Computed values

1. monoclinic NaSbO₂ (C2/c): DFT (r2SCAN) cell volume per atom 15.3 Å3/atom
2. trigonal TaMoSTe₃ (P3m1), Bi atom occupying a Te lattice site (site 3 of 3), 16.7% Bi doping: DFT (LDA) (remark: doubtful: the average over energy may be far from the value at the Fermi level itself, and can even change the other way) density of states within about 0.4 eV of the Fermi energy 0.627 states/eV per atom
3. (110)-oriented tetragonal TaTiC₂ surface (P4/mmm), 8.8 Å thick film: AM05 (remark: doubtful: it includes the strain energy of another functional's geometry) E_surf 1.79 J m-2
4. RbF (Fm-3m): LAK theoretical minimum direct band gap 6.805 eV [measured: band gap 10.3 eV (rock salt, mostly low-temperature values)]
5. rhombohedral Sb₂Se₂Te (R3m), ultrathin sheet, 2 monolayers: PBE+D3(BJ) (remark: doubtful) ionization potential 4.56 eV
6. rock-salt MgS (Fm-3m), (001) surface, 7.8 Å film: RPBE+D3 theoretical bandgap energy 2.96 eV
7. orthorhombic ordered Sn₀.₁₂₅Ge₀.₂₅Si₀.₆₂₅ (Amm2): DFT (PBEsol) cell volume per atom 22.3 Å3/atom
8. hexagonal ordered InSe₀.₅S₀.₅ (P6₃mc), ultrathin sheet, 2 monolayers: rVV10 (remark: doubtful) electron affinity (EA) 5.32 eV
9. hexagonal MoPBr (P6₃mc), ultrathin sheet, 1 ML: optB88-vdW (remark: doubtful) ionization potential 6.22 eV
10. cubic ordered Mg₀.₇₅Zn₀.₂₅Se (Pm3̄m): DFT (PBE) (remark: doubtful) density of states within about 0.4 eV of the Fermi energy 0.065 states/eV per atom
11. MgIn2TiN4 (P-6m2): PET-OMat-S (machine-learned potential) cell volume per atom 13.6 Å3/atom
12. monoclinic ordered Si₀.₅Sn₀.₅ (Cm): DFT (PBEsol) formation energy 0.13 eV/atom
13. (100)-oriented orthorhombic HfNF surface (Pmn2₁), 6.6 Å thick film: HSEsol theoretical minimum direct band gap 3.231 eV
14. Si2CGe (R3m): DFT (PBE) unit cell dimension a 3.449 Å, length of lattice vector c 35.70 Å
15. trigonal ordered In₀.₅Ga₀.₅As (P3m1), neutral As on the Ga site, vs. pure elements, 36 atoms/cell: DFT (PBE) formation energy E_f 1.55 eV
16. AgCu4Al5 (C2/m), neutral Cu vacancy (11-fold site), 30-atom cell: DFT (PBE) density of states within about 0.4 eV of the Fermi energy 0.225 states/eV per atom